titanium nitride TiN (Fm-3m), molybdenum atoms randomly occupying titanium lattice sites, concentration 24% on the titanium sublattice, 12.0 per 100 sites overall by PBEsol => typical Mo–Mo nearest-neighbor distance 2.74 Å, typical nearest-neighbor distance from Mo to Ti 2.80 Å, typical nearest-neighbor distance from Mo to N 2.11 Å, typical Ti–Ti nearest-neighbor distance 2.93 Å, typical nearest-neighbor distance from Ti to N 2.06 Å, typical N–N nearest-neighbor distance 2.90 Å